formula & case & theory & remark & kinetic energy (KE) of the bombarding particle after 35.6 fs [eV] & kinetic energy (KE) of the bombarding particle after 45.7 fs [eV] & kinetic energy (KE) of the bombarding particle after 82.1 fs [eV] & kinetic energy (KE) of the bombarding particle after 158.3 fs [eV] & kinetic energy (KE) of the bombarding particle after 228.5 fs [eV] & kinetic energy (KE) of the bombarding particle after 271.9 fs [eV] \\
\hline
β-phase Si$_3$N$_4$(0001) bearing NH$_2$ and NH at 6.0 and 6.0 per nm², after addition of HCl at 5.3 per nm² & one impact of a neutral 25 eV Ar atom, θ = 0°, aim point 0.1 Å from the topmost Si atom, impact parameters 1.22 Å to H at 4.1 Å above the top and 0.33 Å to H at 3.1 Å above the top, T = 0 K, depth positive below the host's topmost atom and negative above & r²SCAN molecular dynamics & the total energy wasn't well conserved; one trajectory, not a mean & 8.89 & 6.47 & 4.28 & 1.84 & 3.43 & 3.75 \\